{"formula": "orthorhombic PtRhVTi", "sg": "Pmmm", "xc": "r2SCAN+SOC", "calculated E_g [eV]": 0.00}
{"formula": "B20 RuSi", "case": "+3% uniaxial deformation along [001]", "xc": "HISS", "volume per atom [Å3/atom]": 12.8}
{"formula": "CaPdAgSi2", "sg": "I-4m2", "xc": "PET-OMAD-S (machine-learned potential)", "ΔH_f [eV/atom]": -0.58}
{"formula": "Na6OTe2", "sg": "P-3m1", "xc": "PBEsol", "calculated E_g [eV]": 1.37}
{"formula": "TaNb2WO6", "sg": "R3", "xc": "r2SCAN+D3(BJ)-ATM", "D(E) averaged from about 0.4 eV below to about 0.4 eV above E_F [states/eV per atom]": 0.565}
{"formula": "orthorhombic AgPtMo₅Nb", "sg": "Pmm2", "xc": "PET-MAD-S 1.6 (machine-learned potential)", "lowest zone-center optical phonon frequency (negative if imaginary) [cm-1]": 92.67}
{"formula": "Rb2PdS2", "sg": "Immm", "case": "+0.5% uniaxial strain along [100]", "xc": "PBEsol", "lowest zone-center optical phonon frequency (negative if imaginary) [cm-1]": 58.19, "mean high-frequency relative permittivity": 5.750, "polarization-averaged long-wavelength refractive index": 2.398}
{"formula": "tetragonal MgCd₃Te₄", "sg": "P4̄m2", "xc": "HSE06@PBE", "calculated minimum direct band gap [eV]": 1.853}
{"formula": "tetragonal FeWV₂Ta₂", "sg": "P4mm", "xc": "r2SCAN+rVV10", "remark": "doubtful", "volume per atom [Å3/atom]": 14.8}
{"formula": "tetragonal BeNaAs", "sg": "P4/nmm", "xc": "PBEsol+D3(BJ)", "lowest zone-center optical phonon frequency (negative if imaginary) [cm-1]": 105.0}
{"formula": "orthorhombic MgSrBaAs₂", "sg": "Cmc2₁", "case": "at 1 gigapascals", "xc": "HSE06", "calculated E_g [eV]": 1.50}
{"formula": "trigonal Sc₃Cu₃SeS₅", "sg": "P31m", "xc": "PBEsol", "second-order elastic constant C44 [GPa]": -1.82}
{"formula": "tetragonal GaCd₂NaS₄", "sg": "I4̄2m", "xc": "r2SCAN", "ΔH_f [eV/atom]": -0.98}
{"formula": "rhombohedral LiN₃", "sg": "R3̄m", "xc": "PBEsol", "static relative permittivity": 9.2}
{"formula": "orthorhombic CaGeSi", "sg": "Imma", "xc": "PET-OMAD-S (machine-learned potential)", "Voigt–Reuss–Hill shear modulus [GPa]": 19.41, "isotropic Young's modulus in the Voigt–Reuss–Hill (VRH) scheme [GPa]": 52.54, "ν_VRH": 0.354, "isotropic aggregate V_P [km s⁻¹]": 4.612, "isotropic aggregate V_S [km s⁻¹]": 2.194, "Debye temperature from elastic constants [K]": 273.8}
{"formula": "monoclinic ZnPb₃SeTe₃", "sg": "Cm", "xc": "MACE-MPA-0 (machine-learned potential)", "lowest zone-center optical phonon frequency (negative if imaginary) [cm-1]": 26.03}